{"compound": "Ba₂O₅Y₂", "space_group": "C2/m, no. 12", "system": "(010) facet, slab thickness = 8.5 Å", "method": "HSE12", "ionisation energy [eV]": 4.53}
{"compound": "Al₂Ru₄TaTi", "space_group": "P4/mmm, no. 123", "system": "neutral vacancy on the Al sublattice (site 2 of 2), simulation box of 32 atoms", "method": "r2SCAN meta-GGA", "mean radial displacement of the defect's first coordination shell (positive outward) [Å]": 0.016, "maximum host-atom displacement Δr_max [Å]": 0.035}
{"compound": "BiLaY", "space_group": "P4/nmm, no. 129", "system": "(100) facet, slab thickness = 9.2 Å", "method": "HISS", "workfunction [eV]": 3.17}
{"compound": "ordered InSe₀.₅S₀.₅", "space_group": "P3̄m1, no. 164", "system": "neutral vacancy on the In sublattice (next to 1 In and 3 Se), simulation box of 32 atoms", "method": "r2SCAN+D3(BJ)", "mean radial displacement of the defect's first coordination shell (positive outward) [Å]": 0.093, "maximum host-atom displacement Δr_max [Å]": 1.281}
{"compound": "InLa₂Pt₃Zn₄", "space_group": "P4̄m2, no. 115", "system": "neutral interstitial La, simulation box of 30 atoms", "method": "HSE06 hybrid DFT", "density of states within about 0.4 eV of the Fermi energy [states/eV per atom]": 0.460}
{"compound": "TaW4Ir5", "space_group": "P4/mmm", "method": "PET-OMat-S (machine-learned potential)", "remark": "without LO-TO splitting", "top zone-centre optical mode [cm⁻¹]": 192}
{"compound": "MnPZr", "space_group": "Pnma, no. 62", "system": "(010) facet, slab thickness = 5.4 Å", "method": "DFT (PBEsol)", "net spin moment [μ_B/atom]": 0.71}
{"compound": "Cu14ZnIn", "space_group": "P4/mmm", "system": "neutral H interstitial, 32-atom cell, from the pure elements", "method": "DFT-LDA", "remark": "doubtful: it includes the strain energy of another functional's geometry", "formation energy [eV]": -0.25}